crystal	symmetry	case	theory	result
Ga2 Se4 Te1	I4/m	-	r2SCAN+rVV10 and r2SCAN	average LO phonon energy 23 meV
Al1 Mo1 O3	P2_1/m	at 600 K	r2SCAN+U	median group velocity of heat-carrying phonons along the direction of lowest thermal conductivity 2.3 km s⁻¹; median relaxation time τ of the heat carriers in the most thermally resistive direction 17 ps